Q: What does HISS give for interstitial F near the a-HfO₂/a-InGaZn₄O₇ interface (6.1 Å into the amorphous InGaZn4O7 from interface 1, bonded to 1 In + 1 Zn at charge -1) (remark: one site in one model; shallow levels aren't counted)?
A: The stable charge state q for any E_F in the a-InGaZn₄O₇ gap is -1 e.